Q: What does PBEsol on HSE06 geometries give for a C–C defect pair (CN–CN) in BN (F-43m, no. 216) (charge +1, spin 1/2, about C2v symmetry, nucleus: B with 2 N at 1.51 Å and 2 C at 1.59 Å, 1.59 Å from the atom with the most spin)?
A: The a_iso(¹¹B) is -1.23 MHz, the dipolar hyperfine coupling T of ¹¹B (A∥ = a_iso + 2T) is -0.37 MHz, the C_Q(¹¹B) is 0.66 MHz and the net spin within the atom's Voronoi cell is 0.007 electrons.

Q: What does r2SCAN on HSE06 geometries give for a B–Be defect pair (BC–BeC) in cubic diamond (C) (charge 0, spin 1/2, about Cs symmetry, nucleus: B with 3 C at 1.53 to 1.54 Å and 1 Be at 2.03 Å, part of the defect, 2.82 Å from the atom with the most spin) (remark: probably depends on the cell's size; in a test radical the isotropic part was over 25% off the all-electron value)?
A: The a_iso(¹¹B) is -2.74 MHz and the dipolar hyperfine coupling T of ¹¹B (A∥ = a_iso + 2T) is 1.52 MHz.

Task: estimate the PBEsol on HSE06 geometries result for a B–S defect pair (BAl–SN) in AlN (charge 0, spin 1/2, about Cs symmetry, nucleus: B with 3 N at 1.60 to 1.61 Å, part of the defect and with the most spin) (remark: this charge is never the stable one).
Answer: a_iso(¹¹B) 72.1 MHz, dipolar hyperfine coupling T of ¹¹B (A∥ = a_iso + 2T) 29.3 MHz, C_Q(¹¹B) 0.27 MHz and net spin within the atom's Voronoi cell 0.414 electrons

Task: estimate the r2SCAN on HSE06 geometries result for an Al–B defect pair (AlSi–BSi) in β-N4Si3 (charge -1, spin 1/2, about Cs symmetry, nucleus: B with 4 N at 1.59 to 1.63 Å, part of the defect, 1.63 Å from the atom with the most spin) (remark: in a test radical the isotropic part was over 25% off the all-electron value).
Answer: a_iso(¹¹B) -20.8 MHz and dipolar hyperfine coupling T of ¹¹B (A∥ = a_iso + 2T) 1.90 MHz

Task: estimate the HSE06 result for a B–Te defect pair (BSi–TeSi) in Si (charge 0, spin 1/2, about Cs symmetry, nucleus: B with 3 Si at 2.07 Å and 1 Te at 2.40 Å, part of the defect, 4.24 Å from the atom with the most spin) (remark: the cell is far too small for this state; sensitive to the k-mesh; in a test radical the isotropic part was over 25% off the all-electron value).
Answer: a_iso(¹¹B) 2.24 MHz and dipolar hyperfine coupling T of ¹¹B (A∥ = a_iso + 2T) 2.50 MHz

Task: estimate the DD-PBE0 on HSE06 geometries result for an Al–B defect pair (AlSi–BSi) in 4H-CSi (4H polytype, charge -1, spin 1/2, on the hexagonal site of Si and the quasi-cubic site of Si, about Cs symmetry, nucleus: B with 3 C at 1.60 to 1.66 Å, part of the defect, 2.5 Å from the atom with the most spin).
Answer: a_iso(¹¹B) -0.26 MHz, dipolar hyperfine coupling T of ¹¹B (A∥ = a_iso + 2T) 0.67 MHz, C_Q(¹¹B) 3.74 MHz and net spin within the atom's Voronoi cell 0.007 electrons

Task: estimate the DD-PBE0 on HSE06 geometries result for a B–Fe defect pair (BGa–FeGa) in GaN (charge +1, spin 3, about C1 symmetry, nucleus: B with 3 N at 1.52 to 1.53 Å, part of the defect, 3.16 Å from the atom with the most spin) (remark: a state with opposed spins is lower; not HSE06's ground state).
Answer: a_iso(¹¹B) 1.28 MHz, dipolar hyperfine coupling T of ¹¹B (A∥ = a_iso + 2T) 0.61 MHz, C_Q(¹¹B) 3.65 MHz and net spin within the atom's Voronoi cell 0.013 electrons

Q: What does DD-PBE0 on HSE06 geometries give for B on Mg's site next to Na on Mg's site in MgO (Fm-3m) (charge -1, spin 1/2, about Cs symmetry, nucleus: B with 3 O at 1.52 to 1.57 Å, 2 Mg at 2.53 Å and 1 Na at 2.56 Å, part of the defect and with the most spin)?
A: The a_iso(¹¹B) is 647 MHz, the dipolar hyperfine coupling T of ¹¹B (A∥ = a_iso + 2T) is 38.7 MHz, the C_Q(¹¹B) is -1.53 MHz and the net spin within the atom's Voronoi cell is 0.664 electrons.